{"formula": "gaseous Zr(NMe2)4(thf)", "case": "thf: tetrahydrofuran", "xc": "PBE0-D3(BJ)", "shortest centre–ligand Zr–N bond length [Å]": 2.067, "maximum centre–ligand Zr–N bond distance [Å]": 2.078, "R(Zr-O), central atom-ligand [Å]": 2.491, "IAO charge on the central Zr [e]": 1.39, "q_Bader(Zr), central atom [e]": 2.44}
{"formula": "InGaZnO₄", "sg": "P2/m", "case": "interstitial N atom (Nᵢ), cation-ordered structure, total magnetic moment 1 μB for q = +2 and 2 μB for q = +1, metastable configuration at q = +2", "xc": "HISS", "remark": "one charge is never the lowest (negative U)", "ΔQ in the one-dimensional configuration coordinate diagram (+2/+1) [amu^½ Å]": 5.33, "peak atomic displacement for the +2/+1 charge-state pair [Å]": 0.37}
{"formula": "alpha-quartz SiO₂", "sg": "P3₂21", "case": "interstitial Na atom (Naᵢ), charge +1, atom: O with 2 Si at 1.63 to 1.64 Å and 1 Na at 2.17 Å, 2.2 Å from the defect", "xc": "PBEsol ΔSCF on r2SCAN geometries", "remark": "such values missed their lab check", "O 1s core-level binding energy shift from the defect-free crystal [eV]": 1.28}
{"formula": "pristine Ru(0001)", "case": "reaction SiMe3(NMe2) → C5H14NSi* + H* (by C-H scission; SiMe3(NMe2) = (dimethylamino)trimethylsilane), surface cell area 1.01 nm², p = 10 Pa", "xc": "transition-state theory on optB88-vdW//r2SCAN+rVV10", "remark": "r2SCAN+rVV10 missed its lab check on sticking probabilities", "Arrhenius activation energy for reaction from the adsorbed state (250 °C) [eV]": 0.35, "log10 of the forward rate constant from the adsorbed state (s⁻¹) at 250 °C": 8.6, "common logarithm of the rate coefficient for the reverse process (per second) at 250 °C": 3.9, "log10 of the reaction probability at 250 °C": -0.1}
{"formula": "gaseous PdF2", "xc": "ωB97M(2)//PBE0-D3(BJ)", "remark": "spin-orbit coupling is treated only roughly; a ground state's spin is unsure", "triplet → BS singlet spin-state energy ΔE [kJ mol⁻¹]": 7.1}
{"formula": "a single Ir adatom at a B step (with a triangular microfacet), with W in every second site of its edge, of Ir(111)", "xc": "transition-state theory on PBEsol with r2SCAN+rVV10's prefactor", "remark": "the same calculation in r2SCAN+rVV10 missed its lab check on barriers; the added element's arrangement is assumed; the prefactor is assumed, and may be tenfold off", "push-out rate per path for descending the step at 25 °C [s⁻¹]": 0.89, "push-out rate per path for descending the step at 100 °C [s⁻¹]": 290, "push-out rate per path for descending the step at 250 °C [s⁻¹]": 210000, "push-out rate per path for descending the step at 400 °C [s⁻¹]": 8.1e+06}
{"formula": "the gas-phase ion-pair formation e⁻ + CF2=CH → C2HF⁺ + F⁻ + e⁻", "case": "parent molecule: 2,2-difluorovinyl radical", "xc": "B2GP-PLYP-D3(BJ)//ωB97X-D3(BJ)", "remark": "not checked against measurements", "0 K thermochemical limit for the reaction [eV]": 10.35}
{"formula": "an isolated pair of neutral Tc and Os atoms", "case": "lowest electronic state found", "xc": "scalar-relativistic r2SCAN", "excitation energy from the lowest to the next electron configuration found at 0.8 Å [eV]": 0.04, "excitation energy from the lowest to the next electron configuration found at 0.9 Å [eV]": 0.35, "excitation energy from the lowest to the next electron configuration found at 1 Å [eV]": 0.08, "excitation energy from the lowest to the next electron configuration found at 1.1 Å [eV]": 0.04, "excitation energy from the lowest to the next electron configuration found at 1.2 Å [eV]": 0.40, "excitation energy from the lowest to the next electron configuration found at 1.3 Å [eV]": 0.73}